First-principles data

According to hybrid DFT (HSE06), LaAu$_2$ in P6/mmm (structure optimized with r2SCAN) (remark: the lattice has imaginary phonons at 295 K in one or more functionals) has an average carrier speed at the Fermi level of 7.34 ×10⁵ m/s.
At the r²SCAN on r²SCAN+rVV10 geometries level, a polar o-phase (Pca21) ZrO$_2$ (010) film with 2 layers of metal ions and vacuum on both sides (bulk P ∥ c, clean slab) (remark: not checked against measurements) shows a relative energy of the parent bulk polymorph, referenced to bulk monoclinic P21/c of 50.0 meV per cation.
At the rev-vdW-DF2 level, S in place of one Cu atom 1.0 Å below the Al-terminated θ-CuAl2(001) surface (S relaxes off the site) (remark: this method missed its lab check on pure metals; reference state: a host atom moved far off its site) shows an E$_{seg}$ (vs. equivalent site 3.5 Å deep, negative when this site is preferred) of -2.22 eV.
According to r²SCAN+rVV10, the reaction O-H* + SiMe3(NMe2) → O-SiMe3* + HNMe2 (first ligand exchange) on hydroxylated cubic bixbyite In$_2$O$_3$(111) with 3.4 bridging OH groups per nm² (lateral cell area of 1.78 nm²) (remark: the saddle may be that of another motion) has a ZPE correction to the activation barrier, relative to the adsorbed state of 0.08 eV and a ZPE contribution to the saddle-point energy relative to the separated reactants of 0.08 eV.
At the ωB97M(2)//PBE0-D3(BJ) level, the gas-phase reaction GeCl2(NHMe2) → GeCl2 + HNMe2 (remark: not checked against measurements) shows a bond dissociation enthalpy, ΔH_298 of 114.7 kJ mol⁻¹.
According to RPBE-D3//r²SCAN+rVV10, CF$_2$ adsorbed on aminated monoclinic HfO$_2$ (001) with surface densities of 3.8 bridging NH$_2$ and 3.8 bridging OH per nm² (coverage 0.95 per nm², reacted: CHF2 (with H from the surface, on N)) (remark: not checked against measurements; the surface is metastable, as it has a lower form; other products may be lower) has a reactive adsorption energy relative to the gas-phase molecule (negative = exothermic) of -2.56 eV.
At the DFT (r2SCAN) level, an O atom (bonded to 2 Ga and 2 Zn at 1.91 to 2.14 Å) in amorphous InGaZnO4 (cooled at 3 K/ps) (defect-free, quenched sample 7) (remark: such values missed their lab check; a learned potential made the glass) shows a ¹⁷O NMR quadrupolar coupling parameter C_Q of 3.31 MHz and an asymmetry parameter η of the electric field gradient tensor of 0.49.
According to HSE06 on r²SCAN geometries, titanium interstitial at the extrinsic Frank partial in Si in Fd-3m (Burgers vector 1/3⟨111⟩, line along ⟨110⟩, fault plane (111), core structure: 5/7 ring, with every atom fourfold, one defect per 15.4 Å of line) (remark: the same calculation in r2SCAN missed its lab check) has a dislocation binding energy for a Fermi level 0.19 eV above the valence band maximum, positive if attractive of 0.55 eV and a dislocation binding energy for a Fermi level 0.8 eV above the valence band maximum, positive if attractive of 0.69 eV.
According to hybrid DFT (HSE06), the Li$_\text{i}$ defect in wurtzite BeO (in the q = +1 charge state) has a 4th to 6th shortest Li–Be interatomic distance of 2.17 Å and a bond-stretching force constant k between Li and its 4th through 6th closest Be atoms of 3.4 eV/Å².
According to rev-vdW-DF2, CH$_3$OH on the (211) surface of iridium (remark: this method missed its lab check on binding energies) has a harmonic-oscillator adsorption free energy at 10 Pa, 200 °C of 0.27 eV, a harmonic-oscillator adsorption free energy at 10 Pa, 300 °C of 0.51 eV and a harmonic-oscillator adsorption free energy at 10 Pa, 400 °C of 0.74 eV.
According to DFT (r2SCAN), the Σ27 (552)[1-10] symmetric tilt grain boundary in bcc W (remark: this method missed its lab check) has a GB energy of 2.88 J m⁻² and a V$_{exc}$ per unit area of 0.25 Å.
According to DFT (r2SCAN), an In atom (bonded to 5 O; to 6 O without the defect; 3.90 Å from the defect) at interstitial H (charge -1; as H on metal; nearest metals In at 1.8 Å, In at 1.9 Å, Zn at 2.9 Å, In at 3.0 Å and Zn at 3.4 Å) in amorphous In-Zn oxide (In:Zn = 2:1) (remark: such values missed their lab check, which had only other elements; a learned potential made the glass; usually not the lowest form at this charge) has a nuclear quadrupole interaction constant C_Q(¹¹⁵In) of 302 MHz and an asymmetry parameter η of the electric field gradient tensor of 0.58.
At the DFT (r2SCAN) level, Se on N's site in beta-Si3N4 in P63/m (on the N site with 3 Si neighbours at a mean 1.73 Å, net spin 1 μB at charge +2 and 0 μB at charge +1, in a metastable form at charge +1) (remark: one charge would lose its carrier to a band; from an extrapolated curve; such barriers missed their lab check, and real ones can be far lower) shows a Marcus hole-capture barrier, q = +1 of 0.24 eV.
At the one-shot HSE06 on r²SCAN+rVV10 orbitals and geometries level, a free-standing α-Ga$_2$O$_3$(11-20) slab (corundum, R-3c) with 6 cation layers (indexed with a = 5.0 Å, b = 5.0 Å, c = 13.4 Å, coverage of 4 H$_2$O per 39 Å² on each surface) (remark: not checked against measurements) shows an energy relative to the bulk β (C2/m) phase and free H2O at 0 K of 4.3 meV per cation and an energy of the crystal that it was cut from relative to the bulk β (C2/m) phase of 72.4 meV per cation.
At the detailed balance with unit sticking on RPBE//rev-vdW-DF2 level, NH3 adsorbed on Rh(111) (remark: the same calculation in rev-vdW-DF2 missed its lab check on binding energies) shows a base-10 logarithm of the desorption rate constant in s⁻¹ at 200 °C of 10.1, a base-10 logarithm of the desorption rate constant in s⁻¹ at 300 °C of 11.0 and a base-10 logarithm of the desorption rate constant in s⁻¹ at 400 °C of 11.6.
According to rev-vdW-DF2//r²SCAN+rVV10, MoF6 adsorbed on bare cubic TaN(100), distorted (1.54 nm² cell) (remark: not checked against measurements; a structure isn't fully relaxed; its electronic state is in doubt; the ideal slab's distortion is peculiar to this cell) has an adsorption energy for molecular (undissociated) adsorption, negative if favourable of -4.92 eV.
According to RPBE//r²SCAN+rVV10, the etch step *AgBr + *Br → AgBr2(g) (the Ag is an adatom, and takes Br from the terrace) on Ag(111) with a terrace Br coverage of 3.5 nm⁻² (A = 1.15 nm² per surface cell) (remark: not checked against measurements; the open-shell product is less sure) has an energy of the desorbed gaseous product relative to its adsorbed state of 1.48 eV and a product desorption energy, starting from its lowest-energy adsorption mode found of 1.87 eV.
According to optB88-vdW//rev-vdW-DF2, H atom transfer from adsorbed AlH(CH$_3$)Cl to the Al-terminated Al$_3$Ti(110) surface, leaving Al(CH$_3$)Cl* (remark: this method puts whole depositions too far uphill) has a reaction energy for separately adsorbed reactants and products of 0.05 eV.
At the r²SCAN+rVV10 level, the perovskite polymorph of CaZrO$_3$ (Pnma (No. 62), relaxed to zero stress) (remark: not checked against measurements) shows a shortest pseudocubic lattice constant of 3.995 Å, a middle pseudocubic lattice constant of 4.003 Å, a longest pseudocubic lattice constant of 4.003 Å, a formula unit volume V$_{fu}$ of 63.97 Å^3 and a largest atomic shift from an ideal position of 0.65 Å.
At the ωB97M-V//ωB97X-D3(BJ) level, the gas-phase dissociation Mo(EtCp)(CO)⁻ → Mo(CO)⁻ + EtCp (remark: not checked against measurements; a ground state's spin is unsure; spin-contaminated) shows a dissociation energy (T = 0 K) of 3.93 eV.
At the DFT (r2SCAN) level, an O atom (bonded to 2 In and 2 Zn; 2.88 Å from the defect) at an O vacancy (charge +2; the missing O was bonded to 2 In and 1 Zn; nearest metals In at 2.2 Å, Zn at 2.4 Å, In at 2.4 Å, In at 3.1 Å and Zn at 3.2 Å) in amorphous mixed oxide of indium, gallium and zinc in the atomic proportions 2:1:1 (remark: such values missed their lab check; a learned potential made the glass) shows a ¹⁷O NMR quadrupolar coupling parameter C_Q of -2.59 MHz and an asymmetry parameter η of the electric field gradient tensor of 0.38.
According to transition-state theory with Eckart tunneling on PW6B95-D3(BJ)//ωB97X-D3(BJ), the gas-phase oxidative addition Rh(C2H4)2(acac) + H2 → RhH2(C2H4)2(acac) (acac: acetylacetonate) (remark: the same calculation in ωB97M-V missed its lab check on rates; may be far slower at low pressure) has a log10 rate constant (cm3 molecule-1 s-1, 100 °C, high-P limit) of -23.7, a log10 rate constant (cm3 molecule-1 s-1, 200 °C, high-P limit) of -21.1, a log10 rate constant (cm3 molecule-1 s-1, 300 °C, high-P limit) of -19.4 and a log10 rate constant (cm3 molecule-1 s-1, 400 °C, high-P limit) of -18.2.
At the DFT (r2SCAN) level, a Ga atom (bonded to 4 O; 3.96 Å from the defect) at interstitial H (charge +1; as a hydroxyl; nearest metals Ga at 2.3 Å, Ga at 2.3 Å, Zn at 2.4 Å, Zn at 2.5 Å and In at 2.6 Å) in amorphous mixed oxide of indium, gallium and zinc in the atomic proportions 2:2:1 (remark: not checked against measurements; a learned potential made the glass; includes a lasting rearrangement of the glass; without the cell's charged background, about 0.2 eV higher per unit of positive charge; with the core hole its sign may differ) shows a Ga 1s binding energy shift in the initial-state approximation, relative to the Ga mean in the pristine film of -0.20 eV and an initial-state Ga 1s core-level binding energy shift relative to the same atom in the defect-free structure of -0.05 eV.
According to B3LYP-D4/C-PCM with no outer waters, [Mg(NH$_3$)(OH)(H$_2$O)$_4$]⁺ in aqueous solution (oct., spin mult. 1) has an O–H bond length for the most positively charged H of 0.970 Å, a ZPVE of 381.6 kJ mol⁻¹ and a coordination number of Mg of 6.
At the RPBE//rev-vdW-DF2 level, the conversion of adsorbed AlH(CH$_3$)$_2$I and adsorbed ScI$_2$ into adsorbed AlH(CH$_3$)I and adsorbed Sc(CH$_3$)I$_2$ on Al/Sc-terminated Al$_3$Sc(111) (remark: close to its periodic image, so may depend on the cell's size; only an estimate, as no saddle converged) shows a ΔE‡ from the separately adsorbed reactants of 0.50 eV.
At the PBE0-D3(BJ) on r²SCAN+rVV10 geometries level, the reaction B-O + HF → B-F + H-O of one molecule with one B-O bond in Si$_{28}$B$_6$P$_4$O$_{75}$ model of BPSG with three B and two P for every 14 Si (one representative 1.36 Å B–O bond in a 124° B–O–Si linkage, with 3 O ligands on the attacked B and 1 B and 1 Si on the leaving O) (remark: barely checked against measurements; the glass is a bond-switching model; probably about 0.2 eV too low, to judge by coupled cluster on molecules; the attacked bond doesn't fully break) shows an E(TS) − E(free molecule) − E(empty glass) of 0.99 eV and an E$_{TS}$ − E(lowest state of the molecule beside the bond) of 1.33 eV.
At the harmonic transition-state theory on optB88-vdW//rev-vdW-DF2 level, cyclo[CH(SiH$_3$)CHCHCHCH]* → C5H5* + SiH$_3$* on the Si-terminated PtSi(011) surface (b < a < c) (remark: the same calculation in rev-vdW-DF2 missed its lab check on barriers) shows a log10 k$_f$(200 °C) in s⁻¹ of -2.2, a log10 k$_f$(300 °C) in s⁻¹ of 0.6, a log10 k$_f$(400 °C) in s⁻¹ of 2.6, a log10 of the reverse rate constant in s⁻¹ at 300 °C, per site at unit coverages of -0.5 and a log10 of the reactive sticking coefficient at 300 °C of -0.7.
At the LAK on r²SCAN geometries level, an O atom (bonded to 1 In and 2 Ga; 2.72 Å from the defect) at interstitial H (charge -1; as H on metal; nearest metals Ga at 1.5 Å, In at 2.3 Å, In at 2.5 Å, In at 3.3 Å and Ga at 3.4 Å) in amorphous indium gallium oxide with an atomic In:Ga ratio of 3:1 (remark: such values missed their lab check; a learned potential made the glass; usually not the lowest form at this charge; includes a lasting rearrangement of the glass) shows a ¹⁷O NMR quadrupolar coupling parameter C_Q of 4.92 MHz.
At the optB88-vdW//rev-vdW-DF2 level, CHCHCHCHCH_ad → CHCHCCHCH_ad + H_ad on δ-Ni$_2$Si (100) (Ni-terminated, axes b < a < c) (remark: the same calculation in rev-vdW-DF2 missed its lab check) shows an activation energy (E$_a$) relative to the adsorbed reactant state of 0.97 eV.
At the r²SCAN+rVV10 level, an adsorbed Ru monomer on compressively strained Cu(110) (3%, biaxial) (remark: this method missed its lab check on metal adatoms; the adatom is metastable, as it's lower once it enters or rearranges the surface) shows an adatom adsorption energy, E$_{ads}$ = E(slab+atom) − E(slab) − E(atom) of -4.424 eV.
According to DFT (r2SCAN), an O atom (bonded to 1 In, 1 Ga and 1 Zn; 3.24 Å from the defect) at an O vacancy (charge +2; the missing O was bonded to 4 In; nearest metals In at 2.4 Å, In at 2.6 Å, In at 2.6 Å, In at 2.7 Å and Ga at 3.8 Å) in amorphous mixed oxide of indium, gallium and zinc in the atomic proportions 3:2:1 (remark: such values missed their lab check; a learned potential made the glass) has a ¹⁷O NMR quadrupolar coupling parameter C_Q of 4.08 MHz and an asymmetry parameter η of the electric field gradient tensor of 0.74.
At the transition-state theory on rev-vdW-DF2//r²SCAN+rVV10 level, the reaction HfCl4 → HfCl3* + Cl* at a full inhibitor layer of aniline (bound by aniline → C6H6N* + ½ H2; 4.5 per nm²) on clean TiN(100) (1.78 nm² supercell, gas pressure 10 Pa) (remark: not checked against measurements; from a constrained structure, not a true saddle; other bonds change too; the inhibitors move aside, over an unknown barrier; with estimated vibrations) shows a log10 of the site-normalized net reaction rate in s⁻¹ at 150 °C, with competing channels neglected of -17.5, a log10 of the site-normalized net reaction rate in s⁻¹ at 250 °C, with competing channels neglected of -14.4 and a log10 of the site-normalized net reaction rate in s⁻¹ at 350 °C, with competing channels neglected of -12.2.